{"compound": "substrate-free Hf₀.₅Zr₀.₅O₂ film 5 cation layers thick, cut parallel to the (1̄11) plane of the monoclinic P21/c crystal", "system": "alternating Hf/Zr layers, 2 substitution(s) of 2 F for one O per 44 Å² cell on each side", "method": "r²SCAN+rVV10", "remark": "not checked against measurements", "mean bond length of F bound to 1 cation (at the face with the higher vacuum level) [Å]": 1.90, "mean Bader charge of F bound to 1 cation (at the face with the higher vacuum level) [e]": -0.67, "average M–F_2c bond length at the higher-vacuum-level surface [angstrom]": 2.11, "average partial charge (Bader) of F with cation coordination number 2 at the higher-vacuum-level termination [e]": -0.74, "average M–F_3c bond length at the higher-vacuum-level surface [angstrom]": 2.24, "average partial charge (Bader) of F with cation coordination number 3 at the higher-vacuum-level termination [e]": -0.79}
{"compound": "vacuum-separated HfO₂ (111) slab containing 3 cation planes and constructed from the non-centrosymmetric orthorhombic structure (space group Pca2_1)", "system": "Ps along c, 1 × (F⁻ adsorbed on the + face, F replacing O on the − face) per cell of area 45 Å²", "method": "r²SCAN+rVV10", "remark": "not checked against measurements", "mean bond length of F bound to 1 cation (at the polarization's positive face) [Å]": 1.94, "mean Bader charge of F bound to 1 cation (at the polarization's positive face) [e]": -0.73, "average M–O_2c bond length on the positive polar face [angstrom]": 1.99, "average Bader charge on O atoms bonded to 2 cations at the positively polarized surface [e]": -1.25, "average M–O_3c bond length on the positive polar face [angstrom]": 2.15, "average Bader charge on O atoms bonded to 3 cations at the positively polarized surface [e]": -1.33}
{"compound": "free-standing (101) slab of tetragonal (P42/nmc) ZrO₂ with 2 cation layers", "system": "indices based on a 3.6 × 3.6 × 5.2 Å unit cell, F substituted for 4 O per 45 Å² on each face, 2 F per O removed", "method": "r²SCAN+rVV10", "remark": "not checked against measurements; the film left that phase as it relaxed, and what it became depends on the search; the phase may yet survive in DFT", "average bond length d_avg of F at the surface (cation coordination number 1) [angstrom]": 1.88, "average partial charge (Bader) on surface F attached to 1 cation [e]": -0.64, "average bond length d_avg of surface F coordinated to 2 metal atoms [angstrom]": 2.12, "mean Bader charge qB of μ_2-F at the surface [e]": -0.74, "average bond length d_avg of surface F coordinated to 3 metal atoms [angstrom]": 2.27, "mean Bader charge qB of μ_3-F at the surface [e]": -0.78}